1. YScAl2N4 (P2/m), neutral Al-on-Y antisite, 32-atom cell: HSE06 calculated largest eigenvalue gap in the neighborhood of the Fermi level 2.065 eV, calculated energy separation between the highest filled and lowest empty states 2.065 eV